Computed values

compound, space group, system, theory, remark, result
Y₂AuPd₃, P4mm, -, BLYP, doubtful, density of states within about 0.2 eV of the Fermi level 0.396 states/eV per atom
Ta₆V₂Pd, Immm, +1% axial strain in the [010] direction, BEEF-vdW, -, "density of states within about 0.2 eV of the Fermi level 0.942 states/eV per atom; energy relative to the unstrained cell 1.036 meV/atom; uniaxial stress, positive in tension 1.837 GPa"
TiWAl₆, C2/m, -, rev-vdW-DF2, -, density of states within about 0.2 eV of the Fermi level 0.233 states/eV per atom
Zr2CrAg, P4/mmm, +2% biaxial strain in the (001) plane, vdW-DF-cx, -, density of states within about 0.2 eV of the Fermi level 1.068 states/eV per atom; mean Fermi velocity 2.923 10⁵ m/s
CuAl₈, I4/mmm, "+2% biaxial strain in (001), no Poisson relaxation", mTASK, -, density of states within about 0.2 eV of the Fermi level 0.282 states/eV per atom
SrCoCdGa₂, P4/mmm, -, r²SCAN, -, density of states within about 0.2 eV of the Fermi level 0.700 states/eV per atom
Sc₄Co₂NiZn, R-3m, +4.5% axial strain in the [1-100] direction, WC, -, density of states within about 0.2 eV of the Fermi level 0.729 states/eV per atom
A7 elemental phosphorus, -, +0.5% axial strain in the [1-100] direction, r2SCAN+D3(BJ), -, "density of states within about 0.2 eV of the Fermi level 0.146 states/eV per atom; energy relative to the unstrained cell 0.132 meV/atom; uniaxial stress, positive in tension 0.653 GPa; mean Fermi velocity 6.359 10⁵ m/s"
Co₄Al₃Ge, Pmmm, -2% axial strain in the [001] direction, WC, -, "density of states within about 0.2 eV of the Fermi level 0.569 states/eV per atom; largest spin moment on one atom 0.000 μB; energy relative to the unstrained cell 0.790 meV/atom; uniaxial stress, positive in tension -0.103 GPa"
ZrRu5Si4, P4/mmm, +1.12% shear strain between [001] and [100], mBEEF, -, density of states within about 0.2 eV of the Fermi level 0.354 states/eV per atom
Ta₃Nb₂C₅, Immm, +1.5% equibiaxial strain in (010), HSE, -, density of states within about 0.2 eV of the Fermi level 0.291 states/eV per atom
Mo2Au, I4/mmm, at 15 GPa, mBEEF, -, density of states within about 0.2 eV of the Fermi level 0.621 states/eV per atom; mean Fermi velocity 6.138 10⁵ m/s